DFT results

Crystal & Symmetry & System & Method & Remark & κph at T = 200 K [W m-1 K-1] & κph at T = 400 K [W m-1 K-1] & κph at T = 600 K [W m-1 K-1] \\
\hline
diamond cubic elemental silicon & Fd-3m & substitutional K impurity, neutral, 1 unpaired electron, K relaxed off the site, 1e20 defects/cm³ & HSE06 (partly with r2SCAN force constants) + T-matrix and Boltzmann transport & the same calculation in r2SCAN missed its lab check; leaves out scattering by the defect's spin or reorientation; from a small supercell, whose images affect the defect strongly; rough, as an atom is too loosely held to be harmonic & 75.6 & 45.2 & 33.9 \\